Simulation summary

When Na4HClBr2 in P2/m is calculated with SOGGA, the volume is 22.4 Å³/atom.

We ran MS0 on Ca2BiTaO6 in R-3 and found that its volume is 14.2 Å³/atom.

When Zn2Al7 in P-31m is calculated with MS-B86bl, the volume is 16.1 Å³/atom.

We ran PET-OMat-S (machine-learned potential) on W2GeC in P63/mmc and found that its volume is 13.6 Å³/atom.